Computed values

Hf3Rh4In (space group R-3m), neutral In vacancy, 32-atom cell, from the pure elements by r2SCAN => E_form 2.13 eV
Cs₂Ga₃ (space group Fmmm, #69), neutral Ga vacancy (4-fold site), 30-atom cell, Cs-rich by HSE06 (remark: doubtful: it includes the strain energy of another functional's geometry) => E_form 1.22 eV
Al₄Cr₂Zr (space group I4/mmm, #139), neutral antisite Cr on the Al sublattice, 28-atom cell, from the pure elements by r2SCAN => E_form 1.06 eV
BiPd₆Ta (space group P4/mmm, #123), neutral antisite Pd on the Bi sublattice, 32-atom cell, from the pure elements by r2SCAN => E_form -0.43 eV
Zr4InC2S (space group P-6m2), neutral Zr vacancy (site 1 of 2), 32-atom cell, from the pure elements by PBEsol => E_form 5.18 eV
AuCo₂S₄ (space group I4₁/amd, #141), neutral Au vacancy, 28-atom cell, from the pure elements by HSE06 (remark: doubtful: it includes the strain energy of another functional's geometry) => E_form 1.37 eV
Ga₄InP₅ (space group R3m, #160), neutral Ga vacancy (site 2 of 4), 30-atom cell, from the pure elements by PET-OMat-S (machine-learned potential) => E_form 4.19 eV
Al₂Au₄LaZn (space group R-3m, #166), neutral Al vacancy, 32-atom cell, from the pure elements by PBEsol (remark: doubtful) => E_form 1.38 eV
Ge₂RhRuSr₂ (space group P-4m2, #115), neutral Ru vacancy, 24-atom cell, from the pure elements by MS-PBEl (remark: doubtful: it includes the strain energy of another functional's geometry) => E_form 1.16 eV
Al₆As₅Ga₂Sb₃ (space group Cm, #8), neutral Sb vacancy (site 2 of 3), 48-atom cell, from the pure elements by r2SCAN => E_form 2.99 eV
Ta4W3Mo4 (space group C2/m), neutral W vacancy (next to 3 Mo, 3 Ta and 2 W), 44-atom cell, from the pure elements by PBEsol => E_form 4.14 eV
S₃Sc₂ (space group C2/c, #15), neutral Sc vacancy (site 2 of 2), 30-atom cell, Sc-rich by r2SCAN => E_form 9.23 eV
In₄SSe₂Te (space group Pm, #6), neutral O in an interstitial position, 32-atom cell, from the pure elements by r2SCAN+D3(BJ) => E_form -1.75 eV
Cd₆HgSe₇ (space group R3m, #160), neutral Li in an interstitial position, 42-atom cell, from the pure elements by HSE06 (remark: doubtful: it includes the strain energy of another functional's geometry) => E_form -0.48 eV
Al₁₀Cu₄Ru (space group I4/mmm, #139), neutral C in an interstitial position, 30-atom cell, from the pure elements by PBEsol (remark: doubtful: a reported test of magnetic order or of stability may not show what is said of it) => E_form 1.41 eV
Sn4S4Se3Te (space group Pm), neutral Li interstitial, 24-atom cell, from the pure elements by HSE06+D3(BJ) (remark: doubtful: it includes the strain energy of another functional's geometry) => E_form -1.99 eV